Computed values

Q: What does LDA give for Ir2PtNiAl4 [P4mm]?
A: The DOS near EF (about ±0.2 eV) is 0.265 states/eV per atom.

Task: estimate the r2SCAN result for a (010)-oriented IrPdSi2 surface [P2_1/m] (10.5-Å-thick slab).
Answer: DOS near EF (about ±0.2 eV) 0.341 states/eV per atom

Q: What does PBEsol+SOC give for a (001) thin film of La8PdSn2 (film thickness ~13 Å, plane indexed on the ordered lattice)?
A: The DOS near EF (about ±0.2 eV) is 1.111 states/eV per atom.

Q: What does vdW-DF2 give for a (010)-oriented Au4ZnGe surface [Fddd] (4.5-Å-thick slab)?
A: The DOS near EF (about ±0.2 eV) is 0.443 states/eV per atom.

Q: What does HSE06 give for a (100)-oriented PbTe3 surface [P4/nmm] (6.7-Å-thick slab) (remark: doubtful)?
A: The DOS near EF (about ±0.2 eV) is 0.253 states/eV per atom.

Q: What does r²SCAN+rVV10 give for Sr2TcO4 [I4/mmm]?
A: The DOS near EF (about ±0.2 eV) is 0.309 states/eV per atom.

Q: What does r2SCAN give for a (0001)-oriented AgCu8 surface [R-3] (18.8-Å-thick slab)?
A: The DOS near EF (about ±0.2 eV) is 0.302 states/eV per atom.

Q: What does r2SCAN give for a (101)-oriented Ba4AsP surface [P4/mmm] (4.4-Å-thick slab)?
A: The DOS near EF (about ±0.2 eV) is 1.823 states/eV per atom.

Q: What does LDA give for a (11-20)-oriented MgSc4AgZn2 surface [R-3m] (4.8-Å-thick slab)?
A: The DOS near EF (about ±0.2 eV) is 1.403 states/eV per atom.

Q: What does HISS+SOC give for a (100)-oriented HfMoGe surface [Pnma] (10.4-Å-thick slab)?
A: The DOS near EF (about ±0.2 eV) is 0.394 states/eV per atom.

Q: What does BEEF-vdW give for Hf4NbZn5 [P4/mmm] (remark: doubtful)?
A: The DOS near EF (about ±0.2 eV) is 0.522 states/eV per atom.

Q: What does HSE06 give for a (001)-oriented SrCa2Ir surface [Cmcm] (9.2-Å-thick slab)?
A: The DOS near EF (about ±0.2 eV) is 0.385 states/eV per atom.

Q: What does LDA give for D019 TiCo3?
A: The DOS near EF (about ±0.2 eV) is 1.536 states/eV per atom and the highest spin magnetic moment among all atomic sites is 0.000 μ_B.

Q: What does r²SCAN+SOC give for a (100)-oriented Mg3ZnGa4 surface [Immm] (4.5-Å-thick slab) (remark: doubtful)?
A: The DOS near EF (about ±0.2 eV) is 0.484 states/eV per atom.

Task: estimate the HSE06 result for a (10-11)-oriented Mg6Pt2Ag surface [P-3m1] (10.8-Å-thick slab).
Answer: DOS near EF (about ±0.2 eV) 0.363 states/eV per atom

Q: What does LDA give for the (001) surface of Nb4Au [C2/m] (16.2 Å film)?
A: The DOS near EF (about ±0.2 eV) is 0.989 states/eV per atom.

Task: estimate the r²SCAN+D3(BJ) result for the (10-10) surface of Ag5Cu4 [P31m] (4.1 Å film) (remark: doubtful).
Answer: DOS near EF (about ±0.2 eV) 0.364 states/eV per atom

Task: estimate the HSE06 result for a (101)-oriented Ba5CaMg4 surface [P4/mmm] (8.4-Å-thick slab) (remark: doubtful).
Answer: DOS near EF (about ±0.2 eV) 1.034 states/eV per atom

Task: estimate the BEEF-vdW result for a (001)-oriented Nb6WMo5 surface [Immm] (6.8-Å-thick slab).
Answer: DOS near EF (about ±0.2 eV) 1.236 states/eV per atom

Q: What does r2SCAN give for a (100)-oriented Ag5SF4 surface [I4/m] (7.8-Å-thick slab)?
A: The DOS near EF (about ±0.2 eV) is 0.396 states/eV per atom.

Task: estimate the r2SCAN result for a (110) thin film of Hf2Au3 (thickness ~7 Å, Cu replacing the outermost Au atoms).
Answer: DOS near EF (about ±0.2 eV) 0.585 states/eV per atom, spin polarisation in the vicinity of the Fermi level 2.24 % and highest spin magnetic moment among all atomic sites 0.255 μ_B

Q: What does HSE06 give for the (10-10) surface of PtNi5 [P-3m1] (8.9 Å film)?
A: The DOS near EF (about ±0.2 eV) is 0.245 states/eV per atom, the spin polarisation in the vicinity of the Fermi level is 3.53 % and the highest spin magnetic moment among all atomic sites is 1.203 μ_B.

Q: What does PBEsol give for a (100)-oriented ThCr2Si2-type SrCo2Si2 surface (3.9-Å-thick slab)?
A: The DOS near EF (about ±0.2 eV) is 1.181 states/eV per atom.

Task: estimate the r2SCAN result for a (110) thin film of Rh4Pt5 (~12 Å thick ({100} of the parent cubic lattice), outermost Pt replaced by Pd).
Answer: DOS near EF (about ±0.2 eV) 1.856 states/eV per atom